Simulation summary

Q: What does r²SCAN+rVV10 give for the reaction HBr(g) → Br(surface) + 1/2 H2(g) on initially unpassivated aluminum (110) surface with bromine adsorbed to an areal density of 4.4 atoms/nm² (0.90 nm² cell) (remark: this method missed its lab check)?
A: The mean reaction energy (from zero up to this coverage) is -1.66 eV.

Task: estimate the HSE06//r²SCAN+rVV10 result for the reaction OH(surface) + HCl(g) → Cl(surface) + H2O(g) on hydroxylated monoclinic HfO$_{2}$($\bar{1}$11), with 2.3 terminal OH and 2.3 bridging OH per nm², after replacing 4.6 OH per nm² by Cl (1.31 nm² cell) (remark: not checked against measurements).
Answer: mean reaction energy (from zero up to this coverage) -0.26 eV and mean reaction energy (from 3.1 per nm² up to this coverage) -0.02 eV